Within transition-state theory on ωB97M-V//r2SCAN+rVV10, the reaction C2F3O2* + H2O → CF3COOH + OH* at a full inhibitor layer of CF3COOH (bound by CF3COOH + NH2* → C2O2F3* + NH3; 3.4 per nm²) on amorphous Si$_{3}$N$_{4}$ surface with 4.3 NH$_{2}$ nm⁻² and 4.3 NH nm⁻² (1.16 nm² slab cell, gas phase at 10 Pa) (remark: r2SCAN+rVV10 missed its lab check on layers' densities and losses; its edge-sharing tetrahedra may be unusually reactive; one patch of a glass that a learned potential made; the slab has a lower form) is found to have an E$_{a}$ for desorption of the gaseous product (Arrhenius, 250 °C) of 0.70 eV and a log10 of the desorption rate constant of the gaseous product in s⁻¹ at 250 °C of 10.1.